Simulation summary

BH* dissociation to B* and H* on the Mo(110) surface | rev-vdW-DF2 (remark: not checked against measurements) | reaction energy relative to isolated adsorbed species, without coadsorbate interactions -0.02 eV